{"compound": "alpha-aluminum(III) oxide", "system": "mercury-on-aluminum substitution (Hg_Al), total magnetization (μB): 1 for q = +2, 2 for q = +1", "method": "HSE", "trap level E_t − E_v (2+/+) [eV]": 0.34, "trap depth E_c − E_t (2+/+) [eV]": 7.77}
{"compound": "rhombohedral lanthanum aluminium oxide", "system": "tantalum interstitial defect (Ta_i)", "method": "r²SCAN with HSE06 band edges", "remark": "a lower state may be missing; spin-orbit coupling matters here, and is left out; less sure for a partly filled d or f shell; r2SCAN misplaces the host's 4f levels; a charge may not be stable; the host's gap may be too narrow", "trap level E_t − E_v (+/0) [eV]": 4.66, "trap depth E_c − E_t (+/0) [eV]": 0.66, "trap level E_t − E_v (0/-) [eV]": 4.88, "trap depth E_c − E_t (0/-) [eV]": 0.44}
{"compound": "zinc-blende AlAs", "space_group": "F-43m", "system": "O on As's site, net spin 1 μB at charge 0 and 0 μB at charge -1", "method": "HSE", "trap level E_t − E_v (0/-) [eV]": 1.43, "trap depth E_c − E_t (0/-) [eV]": 0.66}
{"compound": "interstitial Ni in amorphous MgSiO3", "system": "mean of per-cell minimum-energy sites", "method": "PBEsol on r²SCAN geometries", "remark": "not checked against measurements; a learned potential made the glass; charge or spin leaves the guest in some cells; an electronic state is unsure; this method may prefer other sites; inside a band", "trap level E_t − E_v (3+/2+) [eV]": -0.84}
{"compound": "Nb_Te defect in a free-standing 2H-MoTe2 monolayer", "method": "dielectric-dependent range-separated hybrid r²SCAN", "remark": "such values missed their lab check", "trap level E_t − E_v (+/0) [eV]": 0.92, "trap depth E_c − E_t (+/0) [eV]": 0.98, "ε(+1/0) vs. vacuum [eV]": -4.48, "trap level E_t − E_v (0/-) [eV]": 1.34, "trap depth E_c − E_t (0/-) [eV]": 0.56, "ε(0/-1) vs. vacuum [eV]": -4.06}
{"compound": "Ga3AlP4", "space_group": "P-43m", "system": "Ir on Ga's site, an ordered alloy", "method": "DD-RSH-CAM", "remark": "spin-orbit coupling matters here, and is left out; less sure for a partly filled d or f shell; a charge may not be stable", "trap level E_t − E_v (-/2-) [eV]": 2.22, "trap depth E_c − E_t (-/2-) [eV]": 0.16}
{"compound": "alpha-quartz silicon(IV) oxide", "space_group": "P3_221", "system": "magnesium–lithium complex (Mg_Si–Li_i), total magnetization (μB): 1 for q = 0, 0 for q = -1", "method": "r²SCAN", "remark": "this method missed its lab check", "trap level E_t − E_v (0/-) [eV]": 1.32, "trap depth E_c − E_t (0/-) [eV]": 5.29}
{"compound": "substrate-free 1L 2H-WS2 containing an intralayer Ru interstitial", "method": "dielectric-dependent range-separated hybrid r²SCAN", "remark": "the same atoms are lower as another defect; its charges may be different centres; a charge is only barely stable; such values missed their lab check", "trap level E_t − E_v (0/-) [eV]": 2.85, "trap depth E_c − E_t (0/-) [eV]": 0.08, "ε(0/-1) vs. vacuum [eV]": -3.58}
{"compound": "anatase titanium(IV) oxide", "system": "magnesium-on-titanium substitution (Mg_Ti), total magnetization (μB): 1 for q = +1, 0 for q = 0", "method": "r²SCAN", "remark": "the same atoms are lower as another defect; the host itself traps this carrier about as well; this method missed its lab check", "trap level E_t − E_v (+/0) [eV]": 0.11, "trap depth E_c − E_t (+/0) [eV]": 2.41}
{"compound": "interstitial Ti inside the layer in free-standing monolayer TiS3", "method": "r²SCAN+rVV10 + SOC", "remark": "depends on the cell's size; a carrier spreads over the cell; the same atoms are lower as another defect; such values missed their lab check", "trap level E_t − E_v (2+/+) [eV]": -0.31, "trap depth E_c − E_t (2+/+) [eV]": 0.83, "ε(+2/+1) vs. vacuum [eV]": -5.90}
{"compound": "cubic diindium trioxide", "system": "nitrogen–hydrogen complex (N_O–H_i), total magnetization (μB): 1 for q = +3, 0 for q = +2, metastable minimum for q = +2", "method": "HISS", "remark": "it has rearranged away from the named sites; one charge is never the lowest (negative U); the pair isn't bound at some charges; this method missed its lab check", "trap level E_t − E_v (3+/2+) [eV]": 1.90, "trap depth E_c − E_t (3+/2+) [eV]": 1.64}
{"compound": "rhombohedral BaTiO3", "space_group": "R3m", "system": "N on O's site", "method": "HSE", "remark": "an unsure finite-size correction; the host's gap is unsure; not checked against measurements", "trap level E_t − E_v (5+/4+) [eV]": 0.79, "trap depth E_c − E_t (5+/4+) [eV]": 3.36}